Compound, Symmetry, Theory, Total magnetic moment per atom [μB per atom], experiment
orthorhombic ordered Cd0.8Zn0.2O, "Cmc21, No. 36", hybrid DFT (HSE06), 0.00, -
Ca3In4Sn, Cmcm, r²SCAN+rVV10, 0.00, -
trigonal FeMo2O8Tl, "P-3, No. 147", r²SCAN+U, 0.00, -
trigonal BaO2Zn, "P3121, No. 152", r²SCANh, 0.00, -
cubic Ca3Co4Ge4, "I-43m, No. 217", DFT (r2SCAN), 0.00, -
GdCo2, Fd-3m, DFT (r2SCAN), 1.70, saturation moment per atom 1.65 μB (C15)
monoclinic ordered As2Te1.5S1.5, "P21/m, No. 11", r²SCAN+rVV10, 0.00, -
rock-salt NaCl, Fm-3m, r²SCAN+rVV10, 0.00, -
orthorhombic AlNOZn, "Pca21, No. 29", HSEsol, 0.00, -
orthorhombic BBaS3, "Pnnm, No. 58", r²SCAN+rVV10, 0.00, -
orthorhombic Bi2Ge3In2, "Pnnm, No. 58", r²SCAN+rVV10, 0.00, -
KLiSn, Cmcm, DFT (r2SCAN), 0.00, -